Simulation summary

A Cl substitutional on Se neighboring a P substitutional on Se in 2H-WSe₂ in P6₃/mmc, hexagonal (2H polytype, at the measured lattice, charge 0, atom: W with 1 P at 2.43 Å, 1 Cl at 2.47 Å and 4 Se at 2.51 to 2.54 Å, 2.4 Å from the defect) was studied in PBEsol ΔSCF on r2SCAN geometries (remark: such values missed their lab check, which had only other elements), where its W 4f core-level shift relative to the perfect crystal equals 0.07 eV.